Simulation summary

formula & space group & theory & enthalpy of formation [eV/atom] \\
\hline
Re$_{6}$CoNi & No. 187 & MACE-MPA-0 (machine-learned potential) & 0.05 \\
TiNbMo3Al3 & Pmm2 & r²SCAN & -0.25 \\